We ran DFT-LDA on Lu3MgN (Pm-3m, cubic) and found that its VRH Poisson's ratio is 0.239, its longitudinal sound velocity vl (polycrystalline) is 4.250 km/s, its polycrystalline transverse sound velocity is 2.489 km/s and its Debye temperature (elastic) is 303.7 K.
We ran GGA-PBEsol on MgPt5 (Cmmm, orthorhombic) (remark: without LO-TO splitting) and found that its highest Γ-point phonon frequency is 298 1/cm.
When beryllium telluride (F-43m, cubic) is calculated with r²SCAN, the maximum zone-centre vibrational frequency of the computational cell is 537.7 1/cm.
We ran GGA-PBEsol on AlCuMg (I4mm, tetragonal) and found that its average DOS within approximately ±0.2 eV of the Fermi level is 0.314 states/eV per atom, its mean carrier speed at the Fermi energy is 9.807 10⁵ m/s, its isotropic shear modulus μ (Hill approximation) is 30.31 GPa, its isotropic Young's modulus in the Voigt–Reuss–Hill (VRH) scheme is 80.33 GPa, its elastic modulus C11 is 102.4 GPa and its elastic modulus C12 is 61.28 GPa.
When tantalum pentoxide (Pmmn, orthorhombic) (-3% biaxial strain parallel to (001), zero out-of-plane strain) is calculated with TM, the strain energy Es is 43.20 meV/atom and the average in-plane normal stress (+ tensile, − compressive) is -16.55 GPa.
When TiMoN (P4/nmm) (on the lattice of HfMoN) is calculated with r²SCAN, the average DOS within approximately ±0.2 eV of the Fermi level is 0.606 states/eV per atom.
We ran mTASK on CaIO6Rh (P312, trigonal) (in the BaRhO6I lattice) and found that its calculated smallest direct gap is 2.533 eV.
We ran DFT-LDA on AuGa6La (P4/mmm, tetragonal) ((100) plane strained biaxially by +1%) and found that its average DOS within approximately ±0.2 eV of the Fermi level is 0.278 states/eV per atom.